Compound	Space group	System	Method	Calculated E_g (direct) [eV]
RbRhSe2	R3m	on the lattice of RbRhS2	hybrid DFT (HSE06)	2.107
Cs2CaCd2Se4	C2/m	-	hybrid DFT (HSE06)	2.487
Ba2MgTe2I2	I4/mmm	-	DFT (r2SCAN)	1.957
Bi2TlO4F	C2/m	on the lattice of Bi2InO4F	hybrid DFT (HSE06)	2.848